First-principles data

Within DFT (r2SCAN), Dy2PbPd2 (P4/mbm) is found to have an average Bader volume of Dy of 16.7 Å3, an average Bader volume of Pd of 23.6 Å3 and an average Bader volume of Pb of 30.0 Å3. La2Ni3AuAs4 (P-4m2) was studied in DFT (r2SCAN), where its ⟨q_Bader⟩(La) equals 1.60 e, its ⟨q_Bader⟩(Ni) equals -0.09 e, its ⟨q_Bader⟩(Au) equals -0.55 e and its ⟨q_Bader⟩(As) equals -0.59 e. Ti5Sn3Si (P63/mcm) was studied in DFT (r2SCAN), where its NN Ti–Si separation equals 2.53 Å, its shortest Ti–Ti bond length equals 2.75 Å and its NN Ti–Sn separation equals 2.85 Å. AlLaSe3 (C2/m) was studied in r2SCAN+rVV10, where its shear modulus G equals 26.6 GPa, its Young's modulus E equals 68.9 GPa, its Poisson's coefficient ν equals 0.30, its density equals 5.10 g/cm³, its inverse volume compressibility equals 54.4 GPa and its universal elastic anisotropy index equals 0.60. Within DFT (r2SCAN), Co5Ga4Al (P4/mmm) is found to have a NN Co–Ga separation of 2.46 Å and a NN Co–Al separation of 2.47 Å. AlCaMgY (P4mm) was studied in DFT (r2SCAN), where its perceptual lightness L* equals 79, its CIE a* equals 1, its b* value equals 1 and its metric chroma C*_ab equals 1. Within DFT (r2SCAN), P2Sc6SiTe3 (C2/m) is found to have a Te 5s orbital occupancy per atom of 1.7, a normalized first moment of the occupied Te 5s projected density of states about E_F of -12.19 eV, a Te 5p orbital occupancy per atom of 4.7 and a normalized first moment of the occupied Te 5p projected density of states about E_F of -3.79 eV. Within DFT (r2SCAN), Rh2Ti3Zr (P4mm) is found to have a DOS at E_F of 0.51 per eV per atom. Within hybrid DFT (HSE06), C6H4Ag2N4 (P21/c) is found to have a calculated lowest direct bandgap of 3.43 eV and a calculated E_g (with SOC) of 3.40 eV. GeO3Ti (R-3) was studied in r2SCAN+U+rVV10, where its bulk modulus B equals 49 GPa. Within DFT (r2SCAN), Ir2Al5 (Cccm) is found to have a ⟨q_Bader⟩(Ir) of -4.73 e and a ⟨q_Bader⟩(Al) of 1.89 e. Within DFT (r2SCAN), B4Ir2La2Rh3 (Fmmm) is found to have an ε_1 at 633 nm of 4.4 and an ε″(633 nm) of 19. Ti2MnFe (P4/mmm) was studied in DFT (r2SCAN), where its bare Drude plasma energy equals 4.83 eV, its unscreened plasma energy (minimum over polarisation directions) equals 4.77 eV, its lowest plasmon energy equals 10.23 eV, its fraction of incident sunlight absorbed by an opaque specimen equals 43 %, its luminous transmittance T_lum for a 10 nm thin film equals 18 % and its hyperbolic bandwidth equals 0.00 eV. Br6Rb2SnSr (P21/c) was studied in r2SCAN+rVV10, where its energy above the ground-state hull equals 39 meV per atom, its cohesive energy E_c equals 3.37 eV/atom, its density equals 3.89 g/cm³ and its spin-orbit-corrected formation energy per atom equals -1.765 eV/atom. Within r2SCAN shifted to the HSE06 gap, GaGeS16V8 (P-4m2) is found to have a refractive index perpendicular to the c axis at 589 nm of 3.48 and an index of refraction for c-polarized light (589 nm) of 3.01. BiFePaO6 (Cmm2) was studied in r2SCAN+U shifted to the HSE06 gap, where its RI at 589 nm (along a) equals 2.48, its refractive index for 589 nm light polarised parallel to the b-axis equals 2.42 and its index of refraction for c-polarized light (589 nm) equals 2.56. Within r2SCAN+rVV10, C12H17NO7 (C2) is found to have a C 2p orbital occupancy per atom of 2.5, a C 2p-band center vs. VBM (occupied states) of -5.00 eV, a H 1s orbital occupancy per atom of 0.7, a H 1s-band center vs. VBM (occupied states) of -4.96 eV, an O 2p orbital occupancy per atom of 4.5 and an O 2p-band center vs. VBM (occupied states) of -3.50 eV. Within r2SCAN+rVV10, C10H13NO2S (P-1) is found to have an elastic constant C44 of 9.2 GPa, an elastic constant C55 of 6.6 GPa, an elastic constant C66 of 6.4 GPa, an elastic constant C14 of 0.3 GPa, an elastic constant C15 of -1.5 GPa and an elastic constant C16 of 0.5 GPa. Within r2SCAN+rVV10, AlCsHg2S4 (I222) is found to have a cesium electric field gradient (V_zz) of 6.06 ×10²¹ V/m², an asymmetry parameter of the electric field gradient at Cs of 0.09, a Cs NQCC (absolute value) of 0.503 MHz, a highest NQR transition frequency for Cs of 0.108 MHz, an aluminum electric field gradient (V_zz) of -0.23 ×10²¹ V/m² and an asymmetry parameter of the electric field gradient at Al of 0.65. Within DFT (r2SCAN), AuCoY2 (P4/mmm) is found to have a N_4d(E_F) of Y in states/(eV·Y atom) of 0.50, a N_3d(E_F) of Co in states/(eV·Co atom) of 0.27 and a N_5d(E_F) of Au in states/(eV·Au atom) of 0.060. RbYBe2Br8 (R-3) was studied in r2SCAN+rVV10, where its electron mass m* in the basal (ab) plane equals 2.1 m_0 and its electron effective mass along c equals 20 m_0. Within r2SCAN+rVV10, C10H8F3LiN4O (P-1) is found to have a bulk modulus divided by modulus of rigidity of 2.69, a P-wave velocity V_P of 3.75 km s⁻¹, a transverse sound velocity of 1.87 km s⁻¹, an average sound speed v_avg of 2.10 km s⁻¹, a θ_D of 289 K and a minimum lattice thermal conductivity of 0.89 W/m-K. Cd3Na2O14P4 (P-1) was studied in DFT (r2SCAN), where its elastic constant C24 equals 5.2 GPa, its elastic constant C25 equals -4.2 GPa, its elastic constant C26 equals -1.2 GPa, its elastic constant C34 equals 3.7 GPa, its elastic constant C35 equals -4.6 GPa and its elastic constant C36 equals 9.1 GPa. Ti3WC4 (I4/mmm) was studied in DFT (r2SCAN), where its perceptual lightness L* equals 68, its CIE a* equals -1, its b* value equals -6 and its metric chroma C*_ab equals 6. Within DFT (r2SCAN), AsCaO6Rh (P-31c) is found to have a bulk modulus divided by modulus of rigidity of 2.22, a P-wave velocity V_P of 6.40 km s⁻¹, a transverse sound velocity of 3.40 km s⁻¹, an average sound speed v_avg of 3.80 km s⁻¹, a θ_D of 492 K and a minimum lattice thermal conductivity of 1.4 W/m-K. Within r2SCAN+rVV10, Ba3GaSb3 (Pnma) is found to have an elastic constant C11 of 73.8 GPa, an elastic constant C12 of 13.5 GPa, an elastic constant C13 of 17.6 GPa, an elastic constant C22 of 68.6 GPa, an elastic constant C23 of 17.6 GPa and an elastic constant C33 of 69.2 GPa. Within r2SCAN+rVV10, CeCl5Cs (C2/c) is found to have an average Bader volume of Cs of 38.6 Å3, an average Bader volume of Ce of 17.8 Å3 and an average Bader volume of Cl of 33.2 Å3. CoCsO8Se2 (P-1) was studied in r2SCAN+U, where its cesium electric field gradient (V_zz) equals 6.10 ×10²¹ V/m², its asymmetry parameter of the electric field gradient at Cs equals 0.08, its Cs NQCC (absolute value) equals 0.506 MHz, its highest NQR transition frequency for Cs equals 0.108 MHz, its cobalt electric field gradient (V_zz) equals 21.4 ×10²¹ V/m² and its asymmetry parameter of the electric field gradient at Co equals 0.05. Within DFT (r2SCAN), K2LiCoH6 (P-3m1) is found to have a conduction-band effective mass of 1.10 m_0. Within DFT (r2SCAN), CaGa2Si2Sr (P63/mmc) is found to have a spectral position of the reflectivity minimum of 700 nm and a reflectivity at the dip wavelength of 28 %. Na4Al3Si3O12Cl (P-43n) was studied in DFT (r2SCAN), where its E_g (r2SCAN, no SOC) equals 5.41 eV. Within DFT (r2SCAN), Ni9S8 (C222) is found to have a ⟨q_Bader⟩(Ni) of 0.53 e and a ⟨q_Bader⟩(S) of -0.60 e.